DFT results

r2SCAN+rVV10 predicts that the (011) surface of Ba3MgTl (space group Pmc21) has a surface energy of 0.50 J/m2.
DFT (r2SCAN) predicts that Ba8Sr2AgAu3O16 (space group P-4m2) has a density of 7.24 g/cm³, an energy above competing phases of 42 meV/atom and a cohesive energy of 4.68 eV/atom.
the study of adsorption in HSE06 (starting from r2SCAN's structures) predicts that orthorhombic Zr3S(010) (space group Cmcm) has an adsorption energy of H by HSE06 of -1.36 eV.
G0W0 with spin-orbit coupling predicts that tetragonal AgCd2AlSe4 (space group I-42m) has a theoretical band gap of 2.00 eV.
hybrid DFT (HSE06) predicts that orthorhombic strontium hafnate (SrHfO3) (space group Pnma) has a least vertical distance from the electrons' band to the next, near its edge, in HSE06, up to 5 eV of 0.03 eV.
r2SCAN+rVV10 predicts that VWAsP (space group Pmn21) has a volume of 14.8 Å³/atom.
DFT (r2SCAN) gives monoclinic Sc6GeS3 (space group C2/m) a bulk modulus of 77 GPa.
hybrid DFT (HSE06) predicts that pyrochlore Hg2Ta2O7 has a theoretical band gap of 2.10 eV. In experiments on Hg2Ta2O7 (Fd-3m), the band gap is 1.8 eV (n-type electrode).
DFT (r2SCAN) predicts that the (111) surface of HgSc16Ge7Se32 (space group P-43m) has a surface energy of 0.49 J/m2.
DFT (r2SCAN) predicts that tetragonal Ag8Al (space group I4/mmm) has a volume of 17.0 Å³/atom.
hybrid DFT (HSE06) gives orthorhombic Mg2TaN3 (space group Cmc21) a theoretical least direct gap of 4.40 eV, a density of 5.71 g/cm³ and an energy above competing phases of 60 meV/atom.
hybrid DFT (HSE06) predicts that trigonal Mg2ZnO3 (space group P-3m1) has a theoretical band gap of 5.03 eV.
DFT (r2SCAN) predicts that monoclinic Pt6Si5(10-1) (space group P21/m) has a surface energy of 1.67 J/m2.
DFT (r2SCAN) gives cubic VCo4Be3 (space group Im-3m) a density of 6.98 g/cm³, an energy above competing phases of 67 meV/atom, a cohesive energy of 4.56 eV/atom and a states at Fermi level of 0.41 per eV per atom.
DFT (r2SCAN) predicts that monoclinic YHg8Cd7O16(010) (space group C2/m) has a surface energy of 0.49 J/m2.
HSE06+D3 gives rhombohedral GeAs2Se4 (space group R-3m) a magnetic moment of 0.00 μB/atom.
r2SCAN, against HSE06's band edges predicts that the C interstitial (C(i)) in YGG (yttrium gallium garnet) has a defect's acceptor level, above the valence-band top of 3.79 eV and a defect's deepest level, from the nearer band edge of 2.48 eV.
RPBE predicts that the (20-1) surface of CuZnZrTe3 (space group C2/m) has an adsorption energy of H by RPBE of 0.00 eV, an adsorption energy of CO by RPBE of -0.76 eV and an adsorption energy of H less that of CO by RPBE of 0.76 eV.
DFT (r2SCAN) gives Laves phase Mg2Cu3Si(20-21) a surface energy of 1.48 J/m2.
DFT (r2SCAN) predicts that tetragonal K3Zn2HF6 (space group I4/mmm) has a formation energy of -2.49 eV/atom.
r2SCAN+D4 gives rhombohedral GST-427(0001) an ionization potential of 4.65 eV.
r2SCAN+U predicts that CaCo4O8 (space group C2/m) has a density of 4.49 g/cm³ and an energy above competing phases of 38 meV/atom.
DFT (r2SCAN) predicts that NaBaNb2O6 (space group P4/mmm) has a shear modulus of 108 GPa and a Young's modulus of 272 GPa.
DFT (r2SCAN) gives cubic Cu23Sn6 (space group Fm-3m) a magnetic moment of 0.00 μB/atom.